Calculated properties

According to r²SCAN, a Zn atom (bonded to 3 O; 3.69 Å from the defect) at an O vacancy (charge 0; the missing O was bonded to 3 In and 1 Zn; nearest metals In at 2.2 Å, In at 2.3 Å, Zn at 2.4 Å, Zn at 3.2 Å and Zn at 3.2 Å) in In-Ga-Zn oxide (amorphous, 2:1:3 metal atomic ratio) (remark: such values missed their lab check; a learned potential made the glass; it may ionize in a larger cell; includes a lasting rearrangement of the glass) has a quadrupole coupling C_Q of ⁶⁷Zn of -18.7 MHz and a field-gradient asymmetry η of 0.47.

At the HSE06 on r2SCAN geometries level, a Zn atom (neighbours O at 1.87, 1.95, 2.17 and 2.27 Å; nearest metal Ga at 3.14 Å; 3.82 Å from the defect) at an O vacancy (charge +2; the missing O was bonded to 3 In and 1 Ga; nearest metals In at 2.0 Å, In at 2.2 Å, Ga at 2.4 Å, In at 2.8 Å and Zn at 3.6 Å) in low-density amorphous structure of InGaZnO<sub>4</sub> at 4.75 grams per cubic centimetre (remark: such values missed their lab check; a learned potential made the glass; includes a lasting rearrangement of the glass; the sign means little, as η is near 1) shows a quadrupole coupling C_Q of ⁶⁷Zn of 45.6 MHz and a field-gradient asymmetry η of 0.93.

According to LAK on r2SCAN geometries, a Zn atom (bonded to 4 O; 2.50 Å from the defect) at an O vacancy holding two H (charge 0; as two H on metals; the missing O was bonded to 2 Ga and 1 Zn; nearest metals Ga at 1.8 Å, Zn at 2.0 Å, Zn at 3.0 Å, Zn at 3.1 Å and Ga at 3.2 Å) in amorphous oxide of Ga and Zn in the atomic ratio 1:1 (remark: such values missed their lab check; a learned potential made the glass; includes a lasting rearrangement of the glass) has a quadrupole coupling C_Q of ⁶⁷Zn of 17.0 MHz.

At the r²SCAN level, a Zn atom (bonded to 4 O; 3.95 Å from the defect) at an O vacancy (charge 0; the missing O was bonded to 1 In and 3 Zn; nearest metals Zn at 1.3 Å, Zn at 1.5 Å, Zn at 2.1 Å, In at 2.6 Å and In at 3.4 Å) in amorphous oxide of In and Zn in the atomic ratio 1:5 (remark: such values missed their lab check; a learned potential made the glass; includes a lasting rearrangement of the glass) shows a quadrupole coupling C_Q of ⁶⁷Zn of 24.1 MHz and a field-gradient asymmetry η of 0.44.

According to LAK on r2SCAN geometries, a Zn atom (bonded to 4 O; 3.85 Å from the defect) at an O vacancy holding one H (charge +1; as H on metal; the missing O was bonded to 2 In and 1 Zn; nearest metals In at 2.0 Å, Zn at 2.1 Å, In at 2.1 Å, Zn at 2.9 Å and Ga at 3.6 Å) in amorphous In-Ga-Zn oxide (In:Ga:Zn = 2:1:2) (remark: such values missed their lab check; a learned potential made the glass) has a quadrupole coupling C_Q of ⁶⁷Zn of -18.5 MHz.

According to r²SCAN, a Zn atom (bonded to 4 O; 3.70 Å from the defect) at interstitial H (charge +1; as a hydroxyl; nearest metals Zn at 2.3 Å, In at 2.5 Å, In at 2.5 Å, In at 2.7 Å and In at 2.8 Å) in amorphous oxide of In and Zn in the atomic ratio 1:3 (remark: such values missed their lab check; a learned potential made the glass) has a quadrupole coupling C_Q of ⁶⁷Zn of 36.0 MHz and a field-gradient asymmetry η of 0.74.

According to LAK on r2SCAN geometries, a Zn atom (bonded to 4 O at 1.95 to 2.04 Å) in amorphous Ga-Zn oxide (Ga:Zn = 1:5) (defect-free, quenched sample 5) (remark: such values missed their lab check; a learned potential made the glass) has a quadrupole coupling C_Q of ⁶⁷Zn of -16.7 MHz.

According to r²SCAN, a Zn atom (bonded to 4 O; to 5 O without the defect; 2.65 Å from the defect) at an O vacancy holding one H (charge -1; as H on metal; the missing O was bonded to 2 In and 2 Zn; nearest metals Zn at 1.9 Å, In at 2.1 Å, Zn at 2.7 Å, In at 3.0 Å and Ga at 3.2 Å) in In-Ga-Zn oxide (amorphous, 1:1:2 metal atomic ratio) (remark: such values missed their lab check; a learned potential made the glass; metals trap two of the electrons, and in HSE06 such forms are almost never as stable as charge +1) has a quadrupole coupling C_Q of ⁶⁷Zn of 19.0 MHz and a field-gradient asymmetry η of 0.55.

At the LAK on r2SCAN geometries level, a Zn atom (bonded to 3 O; 3.77 Å from the defect) at an O vacancy holding one H (charge -1; as H on metal; the missing O was bonded to 1 In and 2 Zn; nearest metals Zn at 1.7 Å, In at 1.9 Å, Zn at 2.0 Å, Zn at 3.1 Å and Zn at 3.4 Å) in amorphous In-Zn oxide (In:Zn = 1:1) (remark: such values missed their lab check; a learned potential made the glass; it may ionize in a larger cell; metals trap two of the electrons, and in HSE06 such forms are almost never as stable as charge +1) shows a quadrupole coupling C_Q of ⁶⁷Zn of 51.2 MHz.

According to LAK on r2SCAN geometries, a Zn atom (bonded to 5 O; to 6 O without the defect; 3.45 Å from the defect) at an O vacancy holding one H (charge -1; as H on metal; the missing O was bonded to 1 In and 2 Zn; nearest metals Zn at 1.8 Å, Zn at 2.0 Å, In at 2.1 Å, In at 3.3 Å and Ga at 3.4 Å) in In-Ga-Zn oxide (amorphous, 3:1:2 metal atomic ratio) (remark: such values missed their lab check; a learned potential made the glass; it may ionize in a larger cell; metals trap two of the electrons, and in HSE06 such forms are almost never as stable as charge +1) has a quadrupole coupling C_Q of ⁶⁷Zn of 15.2 MHz.

At the LAK on r2SCAN geometries level, a Zn atom (bonded to 5 O at 1.90 to 2.32 Å) in In-Ga-Zn oxide (amorphous, 1:3:6 metal atomic ratio) (defect-free, quenched sample 7) (remark: such values missed their lab check; a learned potential made the glass; the sign means little, as η is near 1) shows a quadrupole coupling C_Q of ⁶⁷Zn of -13.8 MHz.

At the HSE06 on r2SCAN geometries level, a Zn atom (bonded to 4 O; 3.35 Å from the defect) at interstitial H (charge -1; as a hydroxyl; nearest metals Ga at 2.4 Å, Zn at 2.7 Å, Ga at 2.8 Å, Ga at 3.0 Å and Ga at 3.0 Å) in amorphous Ga-Zn oxide (Ga:Zn = 2:1) (remark: such values missed their lab check; a learned potential made the glass; metals trap two of the electrons; the sign means little, as η is near 1) shows a quadrupole coupling C_Q of ⁶⁷Zn of 16.9 MHz.

According to r²SCAN, a Zn atom (bonded to 4 O; 3.46 Å from the defect) at interstitial H (charge -1; as H on metal; nearest metals Ga at 1.6 Å, Ga at 2.9 Å, In at 3.0 Å, Zn at 3.5 Å and Ga at 3.5 Å) in amorphous In-Ga-Zn oxide (In:Ga:Zn = 3:2:1) (remark: such values missed their lab check; a learned potential made the glass; usually not the lowest form at this charge) has a quadrupole coupling C_Q of ⁶⁷Zn of 33.0 MHz and a field-gradient asymmetry η of 0.45.

At the HSE06 on r2SCAN geometries level, a Zn atom (bonded to 5 O; to 4 O without the defect; 2.94 Å from the defect) at interstitial H (charge -1; as a hydroxyl; nearest metals Zn at 2.3 Å, Zn at 2.5 Å, Zn at 2.5 Å, Zn at 2.6 Å and Ga at 2.9 Å) in In-Ga-Zn oxide (amorphous, 1:1:4 metal atomic ratio) (remark: such values missed their lab check; a learned potential made the glass; it may ionize in a larger cell; metals trap two of the electrons, and in HSE06 such forms are almost never as stable as charge +1; includes a lasting rearrangement of the glass) shows a quadrupole coupling C_Q of ⁶⁷Zn of -15.8 MHz.

According to r2SCAN with semicore states, a Zn atom (bonded to 4 O at 1.94 to 2.02 Å) in amorphous oxide of Ga and Zn in the atomic ratio 5:1 (defect-free, quenched sample 3) (remark: such values missed their lab check; a learned potential made the glass) has a quadrupole coupling C_Q of ⁶⁷Zn of 33.5 MHz.

At the LAK on r2SCAN geometries level, a Zn atom (bonded to 5 O at 1.97 to 2.20 Å) in amorphous In-Ga-Zn oxide (In:Ga:Zn = 1:3:2) (defect-free, quenched sample 6) (remark: such values missed their lab check; a learned potential made the glass) shows a quadrupole coupling C_Q of ⁶⁷Zn of 16.0 MHz.